r2SCAN+rVV10 gives amorphous Si71P15Al14 oxide (remark: a learned potential made the glass; the cells have voids) a density ρ of 2.33 g cm⁻³.